Calculated properties

We ran r²SCAN on tetragonal sodium lithium uranium sulfide NaLiU₂S₅ [I4/m, No. 87] and found that its electron mass (in the ab plane) is 7.2 m_e.
When NaIrCl4 [C2/m] is calculated with r²SCAN+rVV10, the electron mass (along b) is 0.60 m_e and the electron mass (along a) is 3.8 m_e.
When monoclinic beryllium platinum bromide Be₂PtBr₈ [C2/m, No. 12] is calculated with r²SCAN+rVV10, the electron mass (along a) is 10 m_e, the electron mass (along b) is 18 m_e and the electron mass (along c) is 32 m_e.
When tetragonal CaLi₂SiS₄ [I4̄2m, No. 121] is calculated with r²SCAN, the electron mass (in the ab plane) is 0.52 m_e and the electron mass (along c) is 0.45 m_e.
We ran r²SCAN+rVV10 on MgCd4Se5 [I-4] and found that its electron mass (in the ab plane) is 0.14 m_e and its electron mass (along c) is 0.14 m_e.
We ran r²SCAN on trigonal lanthanum orthotellurate [P321, No. 150] and found that its electron mass (in the ab plane) is 1.5 m_e and its electron mass (along c) is 0.73 m_e.
When monoclinic C₁₀H₁₇N₃O₅S [P2₁, No. 4] is calculated with r²SCAN+rVV10, the electron mass (along b) is 8.1 m_e, the electron mass (at 14° from a) is 8.3 m_e and the electron mass (at 14° from the normal to the ab plane) is 29 m_e.
When trigonal AsSeCl [P3m1, No. 156] is calculated with r²SCAN+rVV10, the electron mass (in the ab plane) is 0.24 m_e and the electron mass (along c) is 1.1 m_e.
When rhombohedral potassium nickel sulfide KNi₂S₃ [R3̄m, No. 166] is calculated with r²SCAN, the electron mass (in the ab plane) is 0.41 m_e and the electron mass (along c) is 1.2 m_e.
We ran r²SCAN+rVV10 on monoclinic HgC₄N₂H₄Br₂ [C2/m, No. 12] and found that its electron mass (at 7° from the normal to the bc plane) is 1.1 m_e, its electron mass (along b) is 2.2 m_e and its electron mass (at 7° from c) is 3.2 m_e.
When triclinic thallium copper vanadium oxide TlCu₅V₃O₁₃ [P1̄, No. 2] is calculated with r²SCAN, the electron mass (at 13° from the normal to the bc plane) is 29 m_e.
When monoclinic barium tartrate [P2₁/c, No. 14] is calculated with r²SCAN+rVV10, the electron mass (at 10° from c) is 3.6 m_e, the electron mass (along b) is 6.9 m_e and the electron mass (at 10° from the normal to the bc plane) is 17 m_e.
When triclinic NbH₁₀C₄OS₂Cl₃ [P1, No. 1] is calculated with r²SCAN+rVV10, the electron mass (at 3° from b) is 3.6 m_e and the electron mass (at 19° from the normal to the ab plane) is 41 m_e.
When orthorhombic ZnCdTeSe [I2₁2₁2₁, No. 24] is calculated with r²SCAN+rVV10, the electron mass (along c) is 0.11 m_e, the electron mass (along b) is 0.11 m_e and the electron mass (along a) is 0.12 m_e.
When trigonal cesium silver magnesium chloride Cs₃AgMg₂Cl₈ [P3̄m1, No. 164] is calculated with r²SCAN+rVV10, the electron mass (in the ab plane) is 0.47 m_e and the electron mass (along c) is 0.56 m_e.
We ran r²SCAN on tetragonal GdCeO₂Te [I4mm, No. 107] and found that its electron mass (in the ab plane) is 2.7 m_e and its electron mass (along c) is 18 m_e.
We ran r²SCAN+U on monoclinic actinium manganese gallium oxide Ac₃MnGa₂O₉ [C2/m, No. 12] and found that its electron mass (along b) is 0.60 m_e, its electron mass (at 13° from the normal to the ab plane) is 0.78 m_e and its electron mass (at 13° from a) is 1.3 m_e.
We ran r²SCAN+rVV10 on monoclinic francium magnesium sulfide Fr₂Mg₂S₃ [C2/m, No. 12] and found that its electron mass (at 11° from the normal to the bc plane) is 0.26 m_e, its electron mass (along b) is 0.27 m_e and its electron mass (at 11° from c) is 0.32 m_e.
When kesterite SnZnCuAgSe₄ is calculated with r²SCAN+rVV10, the electron mass (in the ab plane) is 0.054 m_e and the electron mass (along c) is 0.044 m_e.
When C10H8N2O2 [Pc] is calculated with r²SCAN+rVV10, the electron mass (at 6° from c) is 4.0 m_e, the electron mass (along b) is 7.4 m_e and the electron mass (at 6° from the normal to the bc plane) is 33 m_e.
When CsBr3 [Pnma] is calculated with r²SCAN+rVV10, the electron mass (along a) is 6.0 m_e, the electron mass (along c) is 8.9 m_e and the electron mass (along b) is 29 m_e.
We ran r²SCAN+rVV10 on C24H38Si2 [P-1] and found that its electron mass (at 8° from [011]) is 2.1 m_e, its electron mass (at 16° from [01−1]) is 18 m_e and its electron mass (at 15° from the normal to the bc plane) is 27 m_e.
When tetragonal CeSeF [P4/nmm, No. 129] is calculated with r²SCAN, the electron mass (in the ab plane) is 0.47 m_e and the electron mass (along c) is 1.5 m_e.
We ran r²SCAN on Na4LiNp3N8 [R-3m] and found that its electron mass (in the ab plane) is 44 m_e.
When monoclinic yttrium tungsten nitride YWN₃ [P2₁/m, No. 11] is calculated with r²SCAN, the electron mass (along b) is 0.44 m_e, the electron mass (at 32° from c) is 0.74 m_e and the electron mass (at 32° from the normal to the bc plane) is 1.1 m_e.
We ran r²SCAN+U+rVV10 on PbFe2Cl8 [C2/m] and found that its electron mass (along c) is 12 m_e and its electron mass (along b) is 15 m_e.
When monoclinic HgAg₂SiTeSe₃ [Cm, No. 8] is calculated with r²SCAN+rVV10, the electron mass (along b) is 0.095 m_e, the electron mass (at 18° from the normal to the bc plane) is 0.14 m_e and the electron mass (at 18° from c) is 0.15 m_e.
When In2SnTe4 [I-4] is calculated with r²SCAN+rVV10, the electron mass (in the ab plane) is 0.39 m_e and the electron mass (along c) is 0.22 m_e.
When monoclinic lutetium copper tungsten oxide LuCuW₂O₈ [P2/c, No. 13] is calculated with r²SCAN, the electron mass (along b) is 2.5 m_e, the electron mass (along [10−1]) is 2.6 m_e and the electron mass (at 21° from the normal to the bc plane) is 7.3 m_e.
When rhombohedral TlAgB₂F₈ [R3̄, No. 148] is calculated with r²SCAN, the electron mass (in the ab plane) is 0.82 m_e and the electron mass (along c) is 0.72 m_e.
We ran r²SCAN+rVV10 on monoclinic C₅H₇AgO₂ [P2₁/c, No. 14] and found that its electron mass (at 4° from c) is 1.4 m_e, its electron mass (at 4° from the normal to the bc plane) is 12 m_e and its electron mass (along b) is 45 m_e.
When PbCd2Br6 [C2/m] is calculated with r²SCAN+rVV10, the electron mass (along b) is 0.39 m_e, the electron mass (at 4° from c) is 0.55 m_e and the electron mass (at 4° from the normal to the bc plane) is 0.82 m_e.